Stillinger-Weber (force field) predicts that CdZn3Se4 [R3m] (+2.4% biaxial strain in the (11-20) plane) (remark: without LO-TO splitting) has a top optical phonon of 320 cm-1.